Calculated properties

- Co5Ni (P2/m), (001) face, film 6.0 angstroms in thickness: PBEsol avg. NN distance rNN 2.421 Å, slab thickness between the outermost nuclei 3.939 Å, shortest interatomic distance 2.420 Å